Calculated properties

| crystal | symmetry | case | theory | remark | result |
|---|---|---|---|---|---|
| Al₄AsInP₂Sb₂ | Imm2 | - | DFT (PBEsol) | - | ΔEf -0.3 eV atom⁻¹ |
| (101̄0)-oriented MAX-phase CGaTi₂ surface | - | 13.2-Å-thick slab | HSEsol | - | calculated Eg 0.0 eV |
| SrLa2S2F4 | I4/mmm | As substituting for S, 1 in 8 | r2SCAN+D3(BJ) | doubtful: it includes the strain energy of another functional's geometry | substitution energy E_sub 3.5 eV |
| Sc2GaAlN4 | C2/m | - | HISS | doubtful | electron effective mass m* 0.43 m_e |
| (100)-oriented CuInNi₂ surface | I4̄m2 | 5.6-Å-thick slab | HSE06 hybrid DFT | - | DOS near EF (about ±0.2 eV) 0.443 states/eV per atom |
| NbMo8 | I4/mmm | (110) surface, 13.3 Å film | DFT-LDA | doubtful: it includes the strain energy of another functional's geometry | surface energy γ 3.4 J/m² |
| Cu3Au-type Ni₃Pt | - | As(Pt) center, 1 out of 8 | OFR2 | doubtful: the average over energy may be far from the value at the Fermi level itself, and can even change the other way | spin polarization near the Fermi level -50.45 % |
| (110)-oriented Co₂Y₃Zn surface | P4/mmm | 4.7-Å-thick slab | r2SCAN meta-GGA | doubtful: it includes the strain energy of another functional's geometry | surface energy γ 1.2 J/m² |
| chalcopyrite cadmium germanium phosphide | I4̄2d | Na(Cd) center, 1 out of 10 | DFT-LDA | doubtful: it includes the strain energy of another functional's geometry | substitution energy E_sub 0.9 eV |
| (110)-oriented As₂Ga₃P surface | C222₁ | 10.6-Å-thick slab | r2SCAN+SOC | doubtful: it includes the strain energy of another functional's geometry | surface energy γ 1.2 J/m² |
| Ti2Sn6S2AsSe13 | Cm | - | DFT-LDA | - | DOS near EF (about ±0.4 eV) 0.343 states/eV per atom |
| Hg₂STe₅Zn₄ | P1 | In(Zn) center (site 4 of 4), 1 out of 12 | HSE06 hybrid DFT | - | calculated largest eigenvalue gap in the neighborhood of the Fermi level 0.826 eV; calculated energy of the lowest unoccupied state relative to the highest occupied state 0.000 eV |
| Sc2Ta3C4 | C2/m | - | r2SCAN meta-GGA | - | DOS near EF (about ±0.4 eV) 0.289 states/eV per atom |
| (110)-oriented NbW₄ surface | C2/m | 12.7-Å-thick slab | DFT-LDA | doubtful: it includes the strain energy of another functional's geometry | surface energy γ 3.8 J/m² |
| Br₆Cd₂Sn | C2/m | neutral V(Sn) center, supercell size: 36 atoms | optB86b-vdW | - | calculated largest eigenvalue gap in the neighborhood of the Fermi level 1.270 eV; calculated energy of the lowest unoccupied state relative to the highest occupied state 0.812 eV |
| Ti2Ru3IrAl2 | P4/mmm | - | N12 | - | DOS near EF (about ±0.4 eV) 0.352 states/eV per atom |